Task: estimate the RPBE ΔSCF on r2SCAN+rVV10 geometries result for an N atom (bonded to 2 C and Ta) of intact adsorbed Ta(NtBu)(NEt2)3 on pristine (001) facet of C54-type TiSi2 (coverage = 0.64/nm2) (remark: not checked against measurements; the thin slab distorts; the surface is metastable, as it has a lower form; partly dissociated, with a bond stretched by over 18%; at best metastable, as a reacted form is lower; a bond of the surface opens; a charge-transfer final state, so the main line may lie higher).
Answer: core-level N 1s binding-energy shift (relative to N bonded to 2 C and Ta in gaseous Ta(NtBu)(NEt2)3, after adding the adsorbate-free surface's work function) -1.10 eV

Task: estimate the r²SCAN result for Ga-site Pb (Pb_{Ga}) in hexagonal gallium nitride (charge -1, atom: Ga with 4 N at 1.89 to 1.97 Å, 3.3 Å from the defect).
Answer: ground-state Bader charge of Ga 1.61 e and change in Ga Bader charge relative to the perfect crystal 0.00 e

Task: estimate the RPBE result for interstitial carbon (C) at the coincident interface between N-terminated wurtzite AlN(000-1) and Al3Sc(111) (solute coverage 1 atom per 1.16 nm², 4:13 coincidence cell, 13.9° rotation, AlN strained 3.2% and 3.2%) (remark: not checked against measurements; an idealized interface, with no sites tried inside the AlN).
Answer: E_seg,min (bulk interstitial reference in Al3Sc, negative = bound) -1.08 eV

Q: What does RPBE give for Si diffusion along the Σ5 (210)[001] symmetric tilt grain boundary in fcc Ir (remark: the same calculation in r2SCAN missed its lab check)?
A: The relative stability of substitutional Si (energy above the lowest-energy Si state there) is 0.00 eV, the energy of the Si_Ir–V_Ir pair relative to the most stable Si state there is 1.17 eV and the Si interstitial(cy) energy relative to the Si ground-state configuration there is 0.37 eV.

Task: estimate the DD-r2SCAN result for the Be-Sn pair (Be_{Ga}–Sn_{Ga}) in ZB gallium arsenide (ground-state configuration in each charge state).
Answer: lowest principal elastic dipole moment at charge 0 (positive sign: defect expands the lattice) -0.7 eV, intermediate eigenvalue of the elastic dipole tensor in charge state 0 (positive for lattice expansion) -0.7 eV and elastic dipole tensor, max. principal value (q = 0, > 0 for expansion) -0.6 eV

Q: What does r²SCAN give for NiSi2 (nickel disilicide) (No. 225) (cubic fluorite phase, [100] tensile loading, zero lateral and shear stresses) (remark: this method missed its lab check; in r2SCAN an instability sets in before the peak)?
A: The ideal tensile strength (ITS, first local maximum in true stress) is 32.4 GPa and the ideal strength to Young's modulus ratio is 0.363.

Q: What does TASK give for V_O–H complex near the a-HfO2/a-Al2O3 interface (in the amorphous Al2O3, 0.1 Å away from interface 1) (remark: one site in one model; a metastable level in HSE06; the passivant doesn't stay bonded at the defect; its depth differs with its charge; the same calculation in HSE06 missed its lab check)?
A: The ε(+3/+2) − E_VBM, a-HfO2 is 4.31 eV.

Q: What does r²SCAN give for Au_i in amorphous W64B20N16 (largest-void insertion with ionic relaxation, mean of the per-site values) (remark: not checked against measurements; a learned potential made the glass; the glass settled further at some sites)?
A: The solution energy relative to bulk Au is 1.38 eV.

Q: What does binary-encounter-Bethe (BEB) theory on G0W0 levels//ωB97X-D3(BJ) give for gaseous AlMe2Ph (name: dimethyl(phenyl)aluminium) (remark: not checked against measurements)?
A: The k_iz (Maxwellian, T_e = 2 eV) is 8.2e-16 m³/s, the k_iz (Maxwellian, T_e = 3 eV) is 6.1e-15 m³/s, the k_iz (Maxwellian, T_e = 5 eV) is 3.7e-14 m³/s and the k_iz (Maxwellian, T_e = 10 eV) is 1.8e-13 m³/s.

Q: What does ωB97M-V//r2SCAN+rVV10 give for the reaction BaCl* + F* + SiCl4(g) → BaCl2* + SiFCl3(g) at a top Ba atom (originally bonded to 7 F) on (111)-oriented BaF2 surface (1.48 nm² supercell) (remark: not checked against measurements)?
A: The energy change on ligand uptake is -0.75 eV.

Q: What does r2SCAN+rVV10 give for the etch step (*Br)2(*O)2(*OH)Zn → the surface without it + ZnBr2(g) (ZnBr2 leaving; once the site has reacted with 2 HBr) on adsorbate-free wurtzite ZnO(10-10) (1.34 nm² supercell) (remark: it's only for a move to another site; the saddle may be that of another motion)?
A: The ΔE_ZPE for the activation barrier is -0.01 eV.

Q: What does r2SCAN+rVV10 give for the band of the rock of CH3 bonded to Si (mixed with the rock of CH3 bonded to Si and W; the higher in wavenumber of 2 such; one mode per cell) at the reacting site after the step SiMe3(NMe2) → SiMe3* + NMe2* on W(110) (clean) (1.1 nm² surface cell) (remark: not checked against measurements; the product may have lower forms)?
A: The infrared intensity per cell for polarization perpendicular to the surface is 0.1 km/mol.